First-principles data

| compound | symmetry | case | functional | remark | result |
|---|---|---|---|---|---|
| trigonal Al₂YbSb₂ | P3̄m1, trigonal | - | PET-OMat-S (machine-learned potential) | - | single-crystal elastic constant C11 65.98 GPa; single-crystal elastic constant C12 74.91 GPa; single-crystal elastic constant C13 32.86 GPa; single-crystal elastic constant C33 72.12 GPa; single-crystal elastic constant C44 32.52 GPa |
| rock-salt InAs | Fm-3m | - | GFN1-xTB (tight binding) | - | single-crystal elastic constant C11 293.9 GPa; single-crystal elastic constant C12 -7.40 GPa; single-crystal elastic constant C44 -5.58 GPa |
| tetragonal Ga₅N₄Sb | I4̄m2, tetragonal | - | PET-OMAD-S (machine-learned potential) | - | single-crystal elastic constant C11 206.0 GPa; single-crystal elastic constant C12 41.06 GPa; single-crystal elastic constant C13 77.51 GPa; single-crystal elastic constant C33 179.9 GPa; single-crystal elastic constant C44 -2.97 GPa |
| cubic RuSi₂ | Fm3̄m, cubic | in the NiSi₂ lattice | PET-MAD-S 1.6 (machine-learned potential) | - | single-crystal elastic constant C11 349.2 GPa; single-crystal elastic constant C12 311.1 GPa; single-crystal elastic constant C44 -11.95 GPa |
| β-Ti | - | - | GFN1-xTB (tight binding) | doubtful: the cell is unstable against strain in DFT | single-crystal elastic constant C11 107.5 GPa; single-crystal elastic constant C12 153.2 GPa; single-crystal elastic constant C44 93.84 GPa |
| trigonal Cd₂AsBr | P3m1, trigonal | - | PBEsol+D3(BJ) | doubtful: the cell is unstable against strain in DFT | single-crystal elastic constant C11 52.02 GPa; single-crystal elastic constant C12 65.11 GPa; single-crystal elastic constant C13 15.20 GPa; single-crystal elastic constant C33 36.30 GPa; single-crystal elastic constant C44 3.33 GPa |
| tetragonal Ag₂FBr | P4/nmm, tetragonal | - | GGA-PBE | doubtful: the cell is unstable against strain in DFT | single-crystal elastic constant C11 36.37 GPa; single-crystal elastic constant C12 25.67 GPa; single-crystal elastic constant C13 22.02 GPa; single-crystal elastic constant C33 13.73 GPa; single-crystal elastic constant C44 -5.52 GPa |
| trigonal LuLaO₃ | P3m1, trigonal | - | MACE-MPA-0 (machine-learned potential) | - | single-crystal elastic constant C11 169.3 GPa; single-crystal elastic constant C12 150.2 GPa; single-crystal elastic constant C13 74.78 GPa; single-crystal elastic constant C33 147.1 GPa; single-crystal elastic constant C44 49.54 GPa |
| rhombohedral ScBN₂ | R3m, rhombohedral | - | PET-MAD-S 1.6 (machine-learned potential) | - | single-crystal elastic constant C11 -2666 GPa; single-crystal elastic constant C12 2974 GPa; single-crystal elastic constant C13 129.6 GPa; single-crystal elastic constant C33 522.4 GPa; single-crystal elastic constant C44 -807.7 GPa |
| tetragonal SnMgO₂ | P4mm, tetragonal | P = 2 GPa | PBE+D3(BJ) | - | single-crystal elastic constant C11 106.3 GPa; single-crystal elastic constant C12 90.00 GPa; single-crystal elastic constant C13 20.54 GPa; single-crystal elastic constant C33 35.33 GPa; single-crystal elastic constant C44 -5.32 GPa |
| cubic Ni₄HgCdO₈ | F4̄3m, cubic | - | CHGNet 0.3.0 (machine-learned potential) | - | single-crystal elastic constant C11 83.10 GPa; single-crystal elastic constant C12 127.8 GPa; single-crystal elastic constant C44 36.37 GPa |
| tetragonal PdWSi | I4mm, tetragonal | - | PET-OMat-S (machine-learned potential) | - | single-crystal elastic constant C11 175.9 GPa; single-crystal elastic constant C12 266.4 GPa; single-crystal elastic constant C13 186.0 GPa; single-crystal elastic constant C33 265.8 GPa; single-crystal elastic constant C44 90.52 GPa |
| trigonal SnInAg₂ | P3m1, trigonal | - | SevenNet-0 (machine-learned potential) | - | single-crystal elastic constant C11 44.87 GPa; single-crystal elastic constant C12 48.47 GPa; single-crystal elastic constant C13 47.36 GPa; single-crystal elastic constant C33 79.56 GPa; single-crystal elastic constant C44 9.03 GPa |
| LaScO3 | P3m1 | - | MACE-MPA-0 (machine-learned potential) | - | single-crystal elastic constant C11 78.96 GPa; single-crystal elastic constant C12 228.8 GPa; single-crystal elastic constant C13 89.13 GPa; single-crystal elastic constant C33 175.2 GPa; single-crystal elastic constant C44 6.38 GPa |
| AuBiOSe | R3m | - | MACE-MPA-0 (machine-learned potential) | - | single-crystal elastic constant C11 76.61 GPa; single-crystal elastic constant C12 83.50 GPa; single-crystal elastic constant C13 23.04 GPa; single-crystal elastic constant C33 27.10 GPa; single-crystal elastic constant C44 2.03 GPa |
| cubic Ta₄GeC₃ | P4̄3m, cubic | - | PET-MAD-S 1.6 (machine-learned potential) | - | single-crystal elastic constant C11 237.6 GPa; single-crystal elastic constant C12 108.1 GPa; single-crystal elastic constant C44 -6.94 GPa |